First-principles data

TiTaV2Ge2 (titanium tantalum vanadium germanide) (space group P4mm) | SevenNet-0 (machine-learned potential) | bulk modulus B 159 GPa
RbNaCdSnS4 (space group I-4) | PET-OMAD-S (machine-learned potential) | bulk modulus B 27 GPa
Zr2InAs (space group R3m) | PET-OMAD-S (machine-learned potential) | bulk modulus B 95 GPa
ordered TaAs0.5P0.5 (space group Imm2) | SevenNet-0 (machine-learned potential) | bulk modulus B 176 GPa
ordered HgSe0.25Te0.75 (space group P3m1) | MACE-MPA-0 (machine-learned potential) | bulk modulus B 36 GPa
HgBe3S2Se2 (space group Fmm2) | optPBE-vdW | bulk modulus B 71 GPa
NbNiCuAl (space group F-43m) | DFT (r2SCAN) | bulk modulus B 183 GPa
KCu3Se2 (potassium copper selenide) (space group P-3m1) | PET-OMAD-S (machine-learned potential) | bulk modulus B 16 GPa
PoAlGaO4 (space group I-4m2) | DFT-PBEsol | bulk modulus B 93 GPa
Ga4P2AsSb (space group Pmm2) | GFN1-xTB (tight binding) | bulk modulus B 63 GPa
AlZrIn6 (space group P4/mmm) | DFT-PBEsol | bulk modulus B 67 GPa
SrSnF6 (strontium tin fluoride) (space group P312) | DFT-PBEsol | bulk modulus B 26 GPa